Compound; Symmetry; System; Functional; Remark; Result
cubic ZrRuCo4; F-43m, #216; -; mBEEF; -; "density of electronic states g(E) within roughly 0.4 eV on either side of the Fermi level 0.917 states/eV per atom; spin polarization near the Fermi level -50.03 %; maximum spin magnetic moment on a single atom 1.731 μB"
orthorhombic CdHg4SeS3Te; C222, #21; -; PET-OMat-S (machine-learned potential); -; volume 29 Å^3/atom
YZn12; C2/m; Mg substituting for Zn (site 3 of 3), 1 in 24; HISS; -; density of electronic states g(E) within roughly 0.4 eV on either side of the Fermi level 0.185 states/eV per atom
tetragonal Al3AsSb2; I-4m2, #119; neutral missing arsenic atom, 54-atom cell, from the pure elements; GGA-PBEsol; doubtful; formation energy E_f 3.5 eV
tetragonal AgAl; P4/mmm, #123; (100) slab, 12.8 Å film; HISS; doubtful: it includes the strain energy of another functional's geometry; surface energy per unit area 0.9 J m⁻²
orthorhombic Ba2Bi2O7; Imma, #74; substitutional germanium impurity at the bismuth site (site 1 of 2), 1 in 8; HSE; -; "calculated largest energy gap near the Fermi level 1.240 eV; calculated HOMO-LUMO energy gap ΔEHL 0.000 eV"
monoclinic In2Si2O7; C2/m, #12; substitutional palladium impurity at the indium site, 1 in 6; DD-r2SCANH; -; "calculated HOMO-LUMO energy gap ΔEHL 3.934 eV; total spin magnetic moment of the cell 1 μB; maximum spin magnetic moment on a single atom 0.721 μB"
monoclinic Nb4Mo8Ir3Rh; Cm, #8; -; r²SCAN; -; volume 16 Å^3/atom
Ti2Bi; I4/mmm; -; HISS; -; density of electronic states g(E) within roughly 0.2 eV on either side of the Fermi level 0.644 states/eV per atom
trigonal TiVMo2N4; P3m1, #156; (11-20) slab, 5.6 Å film; GGA-PBEsol; -; work function 3.8 eV
trigonal YGa3Al2; P-3m1, #164; (11-20) slab, 9.0 Å film; vdW-DF-C09; doubtful: it includes the strain energy of another functional's geometry; surface energy per unit area 1.2 J m⁻²
tetragonal BeTl2GeTe4; I-42m, #121; (001) slab, 16.4 Å film; HSE; -; calculated lowest direct band-gap energy E_dir 0.869 eV
VPd; -; (001) film, about 12 Å thick; vdW-DF-cx; -; density of electronic states g(E) within roughly 0.2 eV on either side of the Fermi level 1.265 states/eV per atom
tetragonal MnPdNiGa; I-4m2, #119; (100) slab, 7.6 Å film; HSE; -; calculated E_gap 0.0 eV
monoclinic Ba4Si2Te7S; Pm, #6; -; GGA-PBEsol; -; calculated E_gap 1.4 eV
monoclinic YAu6Al; C2/m, #12; -; GGA-PBEsol; -; volume 18 Å^3/atom